First-principles data

## RhTaZr2 (110) surface [P4/mmm], 7.0 Å thick
r2SCAN results
work function Φ: 4.1 eV